Compound & Symmetry & Method & Incompressibility [GPa] \\
\hline
tetragonal ZnBeAlPN$_4$ & I$\bar{4}$ & r²SCAN & 214 \\
Hf3Os2Ag2 & I4/mmm & GGA-PBEsol & 186 \\
β-KBiSe$_2$ & - & r²SCAN & 36 \\
rhombohedral beryllium dichloride & R3m & r²SCAN+rVV10 & 30 \\
monoclinic Ni$_6$GaGe$_2$Sb & P2$_1$/c & r²SCAN & 161 \\
orthorhombic ThGeTe & Imm2 & r²SCAN & 78 \\
CaPbS2 & Fd-3m & r²SCAN+rVV10 & 62 \\
orthorhombic Lu$_3$Zr$_3$Ni$_2$ & Amm2 & r²SCAN & 75 \\